compound & functional & formation energy referenced to the atom in crystalline Si [eV] & E$_{m}$ [eV] \\
\hline
Si hop via Si0–Si2+–O at the (111) Si/SiO$_{2}$ interface (model A, strain ε = +5.0%, entry 71, d_Si–Si = 2.41 Å, θ_Si–O–Si = 148°) & PET-MAD (a learned potential) & 2.19 & 0.981 \\